Simulation summary

r²SCAN-D4/SMD//B3LYP-D4 run on the aqueous cleavage of the Ge-O bond of Ge(OH)3-OGeH3 (a cluster model of GeO2) by HF with H3O⁺, 3 further explicit waters, etchant at 1 mol/L, its parts already together, an alternative to the lowest path found, associative path (remark: this method missed its lab check) finished: Gibbs free energy barrier at 25 °C (largest rise from the reactants or any preceding minimum) = 32.6 kJ mol⁻¹
HISS run on SiO2 on (110)-oriented Si, Si dangling bond (backed by three Si, a centre of the Pb family) near the interface, 0.9 Å into the Si from interface 1, total charge 0, reaction: Si• + HCl → Si-Cl + H (remark: one path at one site in one model; the released atom ends up bonded, not free; not checked against measurements) finished: initial-state energy relative to the isolated neutral dangling bond and gas-phase HCl = 1.08 eV, energy at the top of the minimum-energy path relative to the unreacted neutral dangling bond and isolated HCl = 1.39 eV, final-state energy on the reaction path, measured from the unreacted neutral dangling bond and isolated HCl = 0.09 eV, asymptotic reaction energy (separated reactants to separated products) = 0.71 eV
scalar-relativistic CCSD(T) run on two-atom system of uncharged Cs and Bi in free space, lowest electronic state found, relative to the separate atoms (remark: not checked against measurements; lacks spin-orbit coupling, which matters here) finished: pair interaction energy at an interatomic distance of 2 Å = 10.96 eV, pair interaction energy at an interatomic distance of 2.2 Å = 5.311 eV, pair interaction energy at an interatomic distance of 2.4 Å = 2.501 eV, pair interaction energy at an interatomic distance of 2.6 Å = 1.148 eV, pair interaction energy at an interatomic distance of 2.8 Å = 0.291 eV, pair interaction energy at an interatomic distance of 3 Å = -0.304 eV
r2SCAN meta-GGA run on Ni2Al3 (space group P-3m1), Al vacancy, site of multiplicity 2 and symmetry 3m. finished: Ω_rel (supercell size: 135 sites) = -3.3 Å³
r²SCAN+rVV10 run on 3-atom Cu cluster on the bare ZrN(100) surface, lowest form found, unreacted with the surface (remark: this method missed its lab check) finished: −E_form per atom of the adsorbed cluster, relative to isolated adatoms (positive = stable) = 0.48 eV, adatom detachment energy (one atom, final state an isolated adatom) = 0.71 eV, energy per metal atom referenced to the bulk phase of the metal = 1.17 eV, energy released per atom on forming the adsorbed cluster from free gas-phase atoms (positive if exothermic) = 2.96 eV
r²SCAN-D4//ωB97X-D3(BJ) run on gas-phase negative ion formation via e⁻ + ZrCl2(OH) → ZrCl(OH) + Cl⁻ (remark: not checked against measurements; a ground state's spin is unsure) finished: 0 K thermochemical threshold energy = 1.80 eV
rev-vdW-DF2 run on reaction Mo((CH3)3CN)2(N(CH3)2)2* + H* → Mo((CH3)3CN)2(N(CH3)2)* + HN(CH3)2* on Mo/N-terminated β-Mo2N(001) (remark: this method puts whole depositions too far uphill; the program warned about an electronic state) finished: reaction energy at infinite separation of the adsorbed species = -0.07 eV
r²SCAN+rVV10 run on β-Si3N4(0001) with 6.0 NH2 and 6.0 NH per nm², after replacing 2.0 NH2 per nm² by Cl, 1.50 nm² cell finished: ⟨q_Bader⟩, added Cl, CN_Si = 1 = -0.81 e, average Cl-Si distance for added Cl with 1 bonded Si neighbors = 2.103 Å
RPBE//rev-vdW-DF2 run on surface reaction SiIN(CH3)2(a) → SiN(CH3)2(a) + I(a) on the Si termination of TiSi(210) (unit cell axes b < c < a) finished: barrier height from the adsorbed reactant to the transition state = 0.06 eV
HSE06 on r²SCAN geometries run on InP (space group F-43m), slip by 1/6[11-2] on (111), in the glide set, under 3% tensile strain along the plane's normal, counting the work against that constant stress (remark: not checked against measurements) finished: unstable stacking fault energy γ_usf with relaxation only normal to the slip plane = 1014 mJ/m², generalized stacking fault energy (GSFE) at the end of the slip path, relaxed only normal to the fault plane = 18.1 mJ/m²
optB88-vdW//r²SCAN+rVV10 run on clean (110) facet of W, reaction Hf(NEtMe)4 → Hf(NEtMe)3* + NEtMe* (Hf(NEtMe)4 = tetrakis(ethylmethylamido)hafnium) at a full inhibitor layer of pyridine (bound by pyridine → C5H4N* + ½ H2; 4.7 per nm²), less one molecule per cell,, 1.48 nm² cell (remark: not checked against measurements; from a constrained structure, not a true saddle) finished: transition-state energy relative to the separated reactants = 2.74 eV, ΔE‡ (from the adsorbed state) = 3.90 eV, ΔETS, inhibited minus uninhibited surface, each at its best site = 5.43 eV
r²SCAN molecular dynamics run on HfO2(-111) (monoclinic, clean surface), recoil ejection of O from the surface, kick 25° from the outward normal at a random open azimuth to the O atom, which has 2 O-Hf bonds to the surface and is outermost, 1.31 nm² cell at 0 K (remark: not checked against measurements; from the kinematics of one elastic head-on hit from behind, so not a sputtering threshold) finished: lowest helium ion kinetic energy that can impart the threshold recoil = 17.0 eV, lowest neon ion kinetic energy that can impart the threshold recoil = 11.1 eV, lowest argon ion kinetic energy that can impart the threshold recoil = 13.4 eV, lowest krypton ion kinetic energy that can impart the threshold recoil = 20.3 eV, lowest xenon ion kinetic energy that can impart the threshold recoil = 28.2 eV, critical electron-beam energy for recoil ejection = 74.1 keV
RPBE run on platinum cluster containing 5 atoms, supported on iridium(111), unreacted with the surface (remark: the same calculation in r2SCAN+rVV10 missed its lab check; a larger cell may hold a lower, longer shape) finished: energy of the heaped or upright form less the flat-lying form = 0.63 eV
HISS run on GaN, point defect Ru_{Ga}, net spin 1 μB at charge +2 and 0 μB at charge +1 (remark: such values missed their lab check) finished: luminescence band width at 0 K for capture of an electron by the defect with charge +2 = 0.44 eV
r2SCAN meta-GGA run on V2N (space group P-31m) finished: clamped-ion bulk modulus under uniform strain = 287 GPa
DFT-LDA run on wurtzite Al0.83Sc0.17N containing 12.5 at.% lutetium relative to total cations, stress-free, one quasi-random Al34Sc8Lu6N48 cell, uniform polarization reversal through the layered hexagonal structure (remark: the same calculation in r2SCAN+rVV10 missed its lab check; real films switch at far lower fields) finished: forward intrinsic coercive field (maximum-slope estimate from the switching path) = 12.6 MV/cm, intrinsic switching field from the maximum slope of the energy path, backward = 13.5 MV/cm